Calculated properties

HSE06@PBE run on Pb2ZrSnO6 (Pmm2) finished: theoretical energy gap = 3.4 eV
SCAN run on B2 HfCo (remark: not the ground state) finished: theoretical energy gap = 0.0 eV
GLLB-SC run on zinc-blende CuCl (F-43m), +1% uniaxial strain along [001] finished: theoretical energy gap = 2.6 eV; vs experiment: unstrained CuCl (zincblende, F-43m): band gap = 3.43 eV (direct, Gamma6-Gamma7)
PBE+D3 run on tin(II) oxide, two-dimensional structure, biaxial in-plane strain ε = -1.6% finished: theoretical energy gap = 2.4 eV
DFT-PBEsol run on W3MoO12 (P4/mmm), -2.4% isotropic strain within the (110) plane finished: theoretical energy gap = 0.2 eV
DFT (r2SCAN) run on Co2Pt5IrSi8 (Cm) finished: theoretical energy gap = 0.0 eV
HSE06@PBE run on SiO2 (I41/amd) finished: theoretical energy gap = 8.4 eV; vs experiment: SiO2 (amorphous, fused silica): band gap = 9.0 eV (298 K)
DFT (LDA) run on h-boron nitride finished: theoretical energy gap = 3.4 eV; vs experiment: band gap = 6.4 eV (hexagonal, approximate)